DFT results

At the DFT-PBEsol level, Ru-site Mg at the [1-10] symmetric tilt Σ3 (112) grain boundary in CsCl-type RuAl (0.87 nm² per solute atom) (remark: not checked against measurements) shows a segregation energy at the most stable site, relative to a substitutional site in bulk RuAl (negative = favorable segregation) of -0.48 eV.